Calculated properties

Sr4AsNbO8 (C2/m) by PBE => density ρ 5.027 g/cm³, mean NN distance 2.159 Å, a-axis lattice constant 13.45 Å, unit-cell parameter b 4.078 Å, length of lattice vector c 8.189 Å, cell angle beta (conventional cell) 108.0 deg
La4N2Te3 (Pnnm) by PBE => density ρ 5.892 g/cm³, mean NN distance 2.703 Å, a-axis lattice constant 7.785 Å, unit-cell parameter b 16.61 Å, length of lattice vector c 4.213 Å, mean first-shell distance at the Te site 3.300 Å
KSbO3 (potassium metaantimonate) (Fd-3m) by PBEsol => density ρ 4.815 g/cm³, mean NN distance 2.125 Å, a-axis lattice constant 10.48 Å, minimum pair distance r_min around K sites 2.638 Å
LiBiSe3 (R-3c) by r2SCAN => density ρ 5.892 g/cm³, mean NN distance 2.542 Å, a-axis lattice constant 7.674 Å, length of lattice vector c 15.01 Å, average of the 6 shortest interatomic distances from the Bi site 2.896 Å
Zr2TaC3 (P-3m1) by PBE => density ρ 8.932 g/cm³, mean NN distance 2.294 Å, a-axis lattice constant 3.268 Å, length of lattice vector c 8.030 Å, average of the 6 shortest interatomic distances from the Ta site 2.261 Å
HfGeSi4N8 (F-43m) by PBEsol => density ρ 6.013 g/cm³, mean NN distance 1.897 Å, a-axis lattice constant 8.068 Å, average of the 4 shortest interatomic distances from the Hf site 1.978 Å
tetragonal rutile-type tin dioxide by PBE => density ρ 6.591 g/cm³, mean NN distance 2.094 Å, a-axis lattice constant 4.836 Å, length of lattice vector c 3.247 Å, average of the 6 shortest interatomic distances from the Sn site 2.095 Å [expt.: density 6950 kg/m³, or 6.95 g/cm³ (tetragonal, 293 K), a = 4.75, c = 3.19 Å (rutile type)]
Sn (tin) (P4/nmm) by PBEsol => density ρ 7.156 g/cm³, mean NN distance 3.061 Å, a-axis lattice constant 4.211 Å, length of lattice vector c 3.107 Å, average of the 6 shortest interatomic distances from the Sn site 3.076 Å [expt.: Sn (β, white, I41/amd): density 7298 kg/m³, or 7.298 g/cm³ (298 K)]
ordered Sn0.25Si0.75C (Cm) by r2SCAN => density ρ 4.422 g/cm³, mean NN distance 1.796 Å, a-axis lattice constant 9.563 Å, unit-cell parameter b 2.817 Å, length of lattice vector c 7.019 Å, cell angle beta (conventional cell) 94.52 deg
ZnSnO2 (P4mm) by rev-vdW-DF2 => density ρ 5.197 g/cm³, mean NN distance 2.072 Å, a-axis lattice constant 3.882 Å, length of lattice vector c 4.582 Å, average of the 4 shortest interatomic distances from the Zn site 2.017 Å
Li2Bi2SO3 (Imm2) by r²SCAN+D3(BJ) => density ρ 5.679 g/cm³, mean NN distance 2.235 Å, a-axis lattice constant 4.488 Å, unit-cell parameter b 4.550 Å, length of lattice vector c 14.66 Å, mean first-shell distance at the Li site 2.228 Å
Heusler MgNi2In (Fm-3m) by PBEsol => density ρ 7.509 g/cm³, mean NN distance 2.641 Å, a-axis lattice constant 6.099 Å, average of the 8 shortest interatomic distances from the Ni site 2.641 Å [expt.: a = 6.167 Å (Cu2MnAl type)]
ZnIn2Se4 (zinc indium selenide) (Fmm2) by PBEsol => density ρ 5.471 g/cm³, mean NN distance 2.499 Å [expt.: ZnIn2Se4 (defect chalcopyrite, I-4): density 5.44 g/cm³]
zinc-blende tungsten mononitride by PBEsol => density ρ 13.33 g/cm³, mean NN distance 2.000 Å, a-axis lattice constant 4.620 Å, minimum pair distance r_min around W sites 2.000 Å [expt.: WN (hexagonal, P-6m2): density 15940 kg/m³]
YRu4Al8 (I4/mmm) by PBEsol => density ρ 5.816 g/cm³, mean NN distance 2.619 Å, a-axis lattice constant 8.626 Å, length of lattice vector c 5.442 Å, average of the 10 shortest interatomic distances from the Ru site 2.633 Å
RuCo (R-3m) by PBEsol (remark: not the ground state) => density ρ 11.21 g/cm³, mean NN distance 2.540 Å, a-axis lattice constant 2.579 Å, length of lattice vector c 12.35 Å, average of the 12 shortest interatomic distances from the Ru site 2.559 Å
LuGa2AlO6 (R3), R3 atomic arrangement with 54% mixed pairs by PBE => density ρ 6.881 g/cm³, mean NN distance 1.954 Å, a-axis lattice constant 5.157 Å, length of lattice vector c 27.50 Å
Cu3PBi (Pmm2) by PBEsol => density ρ 8.159 g/cm³, mean NN distance 2.376 Å, a-axis lattice constant 3.254 Å, unit-cell parameter b 3.848 Å, length of lattice vector c 6.999 Å, average of the 6 shortest interatomic distances from the Bi site 2.776 Å
Zn2Ge3Cu3O8 (P4mm) by rev-vdW-DF2 => density ρ 5.008 g/cm³, mean NN distance 1.990 Å, a-axis lattice constant 3.824 Å, length of lattice vector c 15.13 Å, average of the 4 shortest interatomic distances from the Cu site 1.941 Å
TaMoIr2 (P4/mmm) by PBEsol => density ρ 18.21 g/cm³, mean NN distance 2.743 Å, a-axis lattice constant 2.788 Å, length of lattice vector c 7.760 Å, average of the 12 shortest interatomic distances from the Mo site 2.748 Å
Nb3Ag (P2/m) by r2SCAN => density ρ 9.031 g/cm³, mean NN distance 2.699 Å, a-axis lattice constant 2.699 Å, unit-cell parameter b 4.748 Å, length of lattice vector c 5.620 Å, cell angle beta (conventional cell) 99.27 deg
CuAu-ordered Al0.5Ga0.5N by PBEsol => density ρ 4.744 g/cm³, mean NN distance 1.908 Å, a-axis lattice constant 3.142 Å, length of lattice vector c 4.423 Å, average of the 4 shortest interatomic distances from the Al site 1.895 Å
ordered Ge0.875Sn0.125 (P3m1) by PBE => density ρ 5.124 g/cm³, mean NN distance 2.516 Å, a-axis lattice constant 4.149 Å, length of lattice vector c 13.63 Å, average of the 4 shortest interatomic distances from the Sn site 2.625 Å
ScCrGe2 (Cmcm) by PBEsol => density ρ 5.745 g/cm³, mean NN distance 2.439 Å, a-axis lattice constant 4.020 Å, unit-cell parameter b 15.23 Å, length of lattice vector c 4.573 Å, average of the 15 shortest interatomic distances from the Sc site 3.193 Å